CH3C(CH2)OH on Co/Si-terminated CoSi2(110) / r2SCAN+rVV10//rev-vdW-DF2 (remark: the same calculation in rev-vdW-DF2 missed its lab check on binding energies) / adsorption free energy in the harmonic approximation at 200 °C and 10 Pa: -0.11 eV / adsorption free energy in the harmonic approximation at 300 °C and 10 Pa: 0.18 eV / adsorption free energy in the harmonic approximation at 400 °C and 10 Pa: 0.47 eV
SiH3F* on Ir(211) / r2SCAN+rVV10//rev-vdW-DF2 (remark: the same calculation in rev-vdW-DF2 missed its lab check on binding energies; some starts fell apart, so it may be short-lived) / adsorption free energy in the harmonic approximation at 200 °C and 10 Pa: 0.58 eV / adsorption free energy in the harmonic approximation at 300 °C and 10 Pa: 0.79 eV / adsorption free energy in the harmonic approximation at 400 °C and 10 Pa: 0.99 eV
AlHCl2 on Al/Ir-terminated IrAl(110) / optB88-vdW//rev-vdW-DF2 (remark: the same calculation in rev-vdW-DF2 missed its lab check on binding energies; a bond is so stretched that an adsorbate may be little more than its pieces) / adsorption free energy in the harmonic approximation at 200 °C and 10 Pa: -1.68 eV / adsorption free energy in the harmonic approximation at 300 °C and 10 Pa: -1.43 eV / adsorption free energy in the harmonic approximation at 400 °C and 10 Pa: -1.18 eV
CH2CO adsorbed on Ru(10-15) / r2SCAN+rVV10//rev-vdW-DF2 (remark: the same calculation in rev-vdW-DF2 missed its lab check on binding energies) / adsorption free energy in the harmonic approximation at 200 °C and 10 Pa: -1.32 eV / adsorption free energy in the harmonic approximation at 300 °C and 10 Pa: -1.04 eV / adsorption free energy in the harmonic approximation at 400 °C and 10 Pa: -0.76 eV
HCN* on W(110) / RPBE//rev-vdW-DF2 (remark: the same calculation in rev-vdW-DF2 missed its lab check on binding energies) / adsorption free energy in the harmonic approximation at 200 °C and 10 Pa: -1.61 eV / adsorption free energy in the harmonic approximation at 300 °C and 10 Pa: -1.34 eV / adsorption free energy in the harmonic approximation at 400 °C and 10 Pa: -1.09 eV
CH2NH adsorbed on the (010) surface of NiSi with mixed Ni/Si termination (lattice parameters b < a < c) / optB88-vdW//rev-vdW-DF2 (remark: the same calculation in rev-vdW-DF2 missed its lab check on binding energies) / adsorption free energy in the harmonic approximation at 200 °C and 10 Pa: -1.05 eV / adsorption free energy in the harmonic approximation at 300 °C and 10 Pa: -0.78 eV / adsorption free energy in the harmonic approximation at 400 °C and 10 Pa: -0.50 eV
TiCl3(ads) on TiSi2(021) (C49 structure, Si termination, a < c < b) / r2SCAN+rVV10//rev-vdW-DF2 (remark: the same calculation in rev-vdW-DF2 missed its lab check on binding energies; the surface itself rearranges) / adsorption free energy in the harmonic approximation at 200 °C and 10 Pa: -0.98 eV / adsorption free energy in the harmonic approximation at 300 °C and 10 Pa: -0.70 eV / adsorption free energy in the harmonic approximation at 400 °C and 10 Pa: -0.41 eV
CF2O* on Cu(111) / optB88-vdW//rev-vdW-DF2 (remark: the same calculation in rev-vdW-DF2 missed its lab check on binding energies) / adsorption free energy in the harmonic approximation at 200 °C and 10 Pa: 0.84 eV / adsorption free energy in the harmonic approximation at 300 °C and 10 Pa: 1.04 eV / adsorption free energy in the harmonic approximation at 400 °C and 10 Pa: 1.25 eV